## Ru(10-10) (clean surface), ordered monolayer of the thiol C12H26S (R-SH → RS* + ½ H2, R = dodecyl), molecular coverage 3.49 nm⁻², 2 per periodic cell
rev-vdW-DF2 results
remark: this kind of calculation missed its lab check; such changes were mostly too negative
work function change upon coating: -1.41 eV

## the transition state of the gas-phase protolysis GeH4 + CH3SH → GeH3SCH3 + H2, singlet path
ωB97X-D3(BJ) results
bond-breaking Ge···H distance: 1.87 angstrom
Mayer bond order of the breaking Ge–H bond: 0.44
bond-breaking H···S distance: 1.61 angstrom
Mayer bond order of the breaking H–S bond: 0.48
incipient Ge–S bond distance: 2.55 angstrom
Ge–S Mayer bond order (forming bond): 0.59